Calculated properties

Calculations on V$_{O}$[0] (next to 2 Sn and 1 Zr) in ordered Hf$_{0.5}$Zr$_{0.5}$SnO$_4$ (Pm) (24 atoms per supercell, pure elements as reference) with DFT (LDA) (remark: doubtful: it includes the strain energy of another functional's geometry) yield a formation enthalpy of 4.26 eV.
With PET-OMat-S (machine-learned potential), we obtain for a neutral P vacancy (site 2 of 4) in InAl4P4As (Imm2) (30-atom cell, from the pure elements) a formation enthalpy of 3.87 eV.